DFT results

## fcc Rh(111) roughened by a half-monolayer strip of its own atoms between two straight steps, steps about 14.0 Å apart, 75 Å² surface cell
r2SCAN + Boltzmann transport results
remark: this method missed its lab check
diffuseness 1 - p of electron scattering (share of drift momentum lost, 0 if specular): 0.820
added resistivity times thickness per surface of a thick film (averaged over current directions): 4.25 μΩ cm nm
added resistivity times thickness per surface of a thick film (current along [10-1], parallel to the steps): 3.75 μΩ cm nm
added resistivity times thickness per surface of a thick film (current along [1-21], across the steps): 4.75 μΩ cm nm

## Pd/Si-terminated Fe2P-type Pd2Si(0001) with one adsorbed H atom per cell, cut with its top layer 1.75 Å above the next (Pd/Si) layer, termination variant 1, 145 Å² surface cell
r2SCAN + Boltzmann transport results
remark: this method missed its lab check on pure metals
diffuseness 1 - p of electron scattering (share of drift momentum lost, 0 if specular): 0.224
added resistivity times thickness per surface of a thick film: 11.18 μΩ cm nm
diffuse-scattering cross-section per defect: 23.7 Å²
rise in resistivity times thickness over the clean surface's, scaled to one defect per nm²: 11.81 μΩ cm nm

## fcc Cu(110) roughened by a half-monolayer strip of its own atoms between two straight steps, steps about 14.3 Å apart, 72 Å² surface cell
r2SCAN + Boltzmann transport results
remark: this method missed its lab check
diffuseness 1 - p of electron scattering (share of drift momentum lost, 0 if specular): 0.231
added resistivity times thickness per surface of a thick film (averaged over current directions): 3.03 μΩ cm nm
added resistivity times thickness per surface of a thick film (current along [1-10], parallel to the steps): 0.82 μΩ cm nm
added resistivity times thickness per surface of a thick film (current along [001], across the steps): 5.23 μΩ cm nm

## fcc Rh(100) under a thin melt-quenched SiO2 layer deposited with about 4 extra O atoms per nm², layer of 43 atoms per nm², mean of 2 samples, 116 Å² surface cell
PBEsol + Boltzmann transport results
remark: the same calculation in r2SCAN missed its lab check; a learned potential made the layer
diffuseness 1 - p of electron scattering (share of drift momentum lost, 0 if specular): 0.924
added resistivity times thickness per surface of a thick film: 6.19 μΩ cm nm

## hcp Ru(10-10) dosed at random with O to 16.3 atoms/nm² and then annealed, mean of 2 samples, cut with its top layer 0.78 Å above the next, 92 Å² surface cell
LAK + Boltzmann transport results
remark: the same calculation in r2SCAN missed its lab check
diffuseness 1 - p of electron scattering (share of drift momentum lost, 0 if specular): 0.777
added resistivity times thickness per surface of a thick film (averaged over current directions): 5.26 μΩ cm nm
added resistivity times thickness per surface of a thick film (current along [1-210]): 7.04 μΩ cm nm
added resistivity times thickness per surface of a thick film (current along [0001]): 3.47 μΩ cm nm

## fcc Ir(100) with one adsorbed Ru atom per cell, 118 Å² surface cell
LAK + Boltzmann transport results
remark: the same calculation in r2SCAN missed its lab check
diffuseness 1 - p of electron scattering (share of drift momentum lost, 0 if specular): 0.525
added resistivity times thickness per surface of a thick film: 3.94 μΩ cm nm
diffuse-scattering cross-section per defect: 30.6 Å²
rise in resistivity times thickness over the clean surface's, scaled to one defect per nm²: 2.30 μΩ cm nm

## bcc W(100) with an ordered adlayer of one O atom per primitive surface cell, primitive surface cell
LAK + Boltzmann transport results
remark: the same calculation in r2SCAN missed its lab check; the bare face reconstructs in a wider cell; the layer's order was imposed; the layer has no moiré or disorder to scatter from
diffuseness 1 - p of electron scattering (share of drift momentum lost, 0 if specular): 0.284
added resistivity times thickness per surface of a thick film: 6.50 μΩ cm nm

## Al-terminated θ-CuAl2(001) surface with one H adatom per supercell, 144 Å² surface cell
PBEsol + Boltzmann transport results
remark: the same calculation in r2SCAN missed its lab check on pure metals
diffuseness 1 - p of electron scattering (share of drift momentum lost, 0 if specular): 0.218
added resistivity times thickness per surface of a thick film: 4.15 μΩ cm nm
diffuse-scattering cross-section per defect: 6.6 Å²
rise in resistivity times thickness over the clean surface's, scaled to one defect per nm²: 1.26 μΩ cm nm